Computed values

[r2SCAN meta-GGA] AlCu₇ (space group Fm3̄m), (100) face, outermost layer 4 Cu, subsurface Cu₃Al: work function = 4.50 eV
[r2SCAN meta-GGA] Nb₇B₄C₄ (space group Immm), (011) face, outermost layer B, subsurface B and Nb: work function = 3.96 eV